MACE-MPA-0 (machine-learned potential) gives La2Pd2Pt4Ga (space group C2) a shear modulus (Hill average) of 40.60 GPa, a Young's modulus (Hill average) of 109.8 GPa, a highest zone-centre vibration of the computed cell of 243.0 cm⁻¹, an energy of mixing from La2Pt6Ga and La2Pd6Ga in the C2/m structure of -10.72 meV/atom, a Poisson's ratio (Hill average) of 0.352 and a longitudinal speed of sound in a polycrystal of 3.757 km/s.

r²SCAN predicts that a gallium dopant on an aluminum site in intermetallic Co$_2$Cu$_2$Al (space group R-3m) (1 in 7) (remark: doubtful: the cells may be in different spin or electronic states, so their differences needn't come from the stated change) has a density of states within about 0.4 eV of the Fermi level of 0.586 states/eV per atom and a net spin moment of the cell of 21.73 μB.

HSE06 gives the (110) facet of In$_2$SbSe (space group P4/mmm) (14.8 Å film) (remark: doubtful) a work function of 4.39 eV.

r2SCAN+SOC gives a neutral iridium-site vacancy in intermetallic Mg$_3$Ir$_2$RhSn$_3$ (space group P-62m) (27-atom cell, from the pure elements) (remark: doubtful: it includes the strain energy of another functional's geometry) a defect formation energy of 1.37 eV.

HSE06 gives NpRh2Ge2 (space group I4/mmm) a density of states within about 0.2 eV of the Fermi level of 0.327 states/eV per atom, a spin polarisation near the Fermi level of 8.18 % and a largest spin moment on one atom of 3.820 μB.

HSE06 gives the (110) facet of intermetallic V$_5$Cr$_4$Ni (space group P4/mmm) (6.1 Å film) (remark: doubtful: it includes the strain energy of another functional's geometry) a surface energy of 3.17 J/m2.

WC predicts that the (110) facet of intermetallic Ti$_2$Ru (space group Cmcm) (8.9 Å film) has a density of states within about 0.2 eV of the Fermi level of 1.023 states/eV per atom.

HLE17 predicts that a neutral Mg-on-Al antisite in MgLuAlO4 (space group R3m) (28-atom cell) has a net spin moment of the cell of 1 μB and a largest spin moment on one atom of 0.134 μB.